PET-OMat-S+D3(BJ) (machine-learned potential) run on W2S3Te (P2/m) finished: arithmetic mean of the Voigt and Reuss shear moduli = 37.62 GPa, Hill Young's modulus E_H = 92.98 GPa, Poisson's ratio (Voigt–Reuss–Hill average) = 0.236
SevenNet-l3i5 (machine-learned potential) run on Hf₃N₇Ti₄ (R3̄m) finished: arithmetic mean of the Voigt and Reuss shear moduli = 128.0 GPa, Hill Young's modulus E_H = 331.3 GPa, elastic stiffness constant C11 = 417.4 GPa, elastic stiffness constant C12 = 180.8 GPa, elastic stiffness constant C13 = 197.4 GPa, elastic stiffness constant C33 = 428.7 GPa
PET-OMAD-S (machine-learned potential) run on Zn6TeS5 (P31m) finished: arithmetic mean of the Voigt and Reuss shear moduli = 31.22 GPa, Hill Young's modulus E_H = 81.52 GPa, highest Gamma-point phonon wavenumber of the calculated cell = 331.8 1/cm, ΔE_mix vs. P63mc ZnTe and P63mc ZnS = 25.48 meV per atom, Poisson's ratio (Voigt–Reuss–Hill average) = 0.305, longitudinal sound velocity v_l (polycrystalline) = 4.928 km s⁻¹
SevenNet-l3i5 (machine-learned potential) run on BaBePH (P3m1) finished: arithmetic mean of the Voigt and Reuss shear moduli = 30.67 GPa, Hill Young's modulus E_H = 79.98 GPa, elastic stiffness constant C11 = 120.6 GPa, elastic stiffness constant C12 = 52.13 GPa, elastic stiffness constant C13 = 48.66 GPa, elastic stiffness constant C33 = 83.33 GPa